Computed values

Fe5Co6Pt2Ni (P4mm, no. 99), under uniaxial strain of +1.5% in the [110] direction | PBEsol | net magnetization 1.80 μ_B/atom
Ca3InCoO6 (R-3c, no. 167) | r²SCAN | net magnetization 0.00 μ_B/atom
Ni2Cu3 (R-3m) | PBEsol | net magnetization 0.13 μ_B/atom
FeNiC2O6 (R-3, no. 148) | PBE (remark: not the ground state) | net magnetization 0.60 μ_B/atom